Simulation summary

hybrid DFT (HSE06) predicts that the Al_{Si}-Zr_{Si} associate in alpha-quartz SiO2 (space group P3_221, trigonal) (μ_tot(q = +1) = 2 μB, μ_tot(q = 0) = 1 μB, q = 0 in a metastable atomic configuration) (remark: it has rearranged away from the named sites; the same atoms are lower as another defect; one vibration describes it poorly; from an extrapolated curve; such values missed their lab check) has a Huang–Rhys S of the final charge state +1 after a vertical transition at the geometry of charge state 0 of 47.